Computed values

We ran r2SCAN on HSE06 geometries on Cl on C's site next to interstitial O in 4H-SiC (P63mc) (4H polytype, charge 0, spin 1/2, on the quasi-cubic site of C, about Cs symmetry) and found that its total spin population on the C atoms is 0.29 electrons, its total spin population on the Cl atoms is 0.02 electrons, its total spin population on the O atoms is 0.00 electrons and its total spin population on the Si atoms is 0.69 electrons.